DFT results

- Sc₂AgGa (110) surface (No. 123), 11.7 Å thick film: r2SCAN+SOC density of states within about 0.2 eV of the Fermi level 0.771 states/eV per atom
- WPt₁₂Cu₃ (No. 123), nickel substituting for platinum (Ni_Pt) (site 5 of 5), dopant: Ni, 4.17%: PBEsol density of states within about 0.4 eV of the Fermi level 0.889 states/eV per atom, spin polarisation near the Fermi level -3.03 %, net spin moment of the cell 0.938 μB, largest spin moment on one atom 0.527 μB
- Ti₅Si₃O (No. 193), zirconium substituting for titanium (Zr_Ti) (8-fold site), dopant: Zr, 5%: HSE06 density of states within about 0.4 eV of the Fermi level 0.370 states/eV per atom
- Co2P2O7 (P21/c), (010) surface, 9.7 Å film: r²SCAN (remark: not the ground state) ionization energy 6.3 eV
- Ag₃Au₅Sn₈ (No. 12): SevenNet-l3i5 (machine-learned potential) transverse speed of sound in a polycrystal 1.196 km/s, elastic Debye temperature 140.1 K
- Ti3Ta2NbRu6 (I4/mmm): r²SCAN lattice constant a 4.399 Å, lattice constant c 18.71 Å
- La₃B₄ (No. 71): r²SCAN density of states within about 0.4 eV of the Fermi level 0.659 states/eV per atom
- Y₂AgAl₈ (No. 65), zinc substituting for aluminum (Zn_Al) (site 2 of 3), sublattice concentration 1/24: PET-OMAD-S (machine-learned potential) substitution energy 0.1 eV
- RuOsTe₂Se₂ (No. 5): TPSS (remark: doubtful: it includes the strain energy of another functional's geometry) energy of formation -0.1 eV/atom
- TaCrFe₂Ir₁₂ (No. 25): r²SCAN (remark: not the ground state) energy of formation -0.3 eV/atom
- ordered W₀.₈Mo₀.₂S₂ (No. 160), phosphorus substituting for sulfur (P_S) (site 5 of 10), sublattice concentration 1/30: HSE06+D3(BJ) substitution energy 2.0 eV
- ordered CsRb₀.₅KLi₀.₅Bi (No. 160): DD-r2SCANH calculated band gap 1.3 eV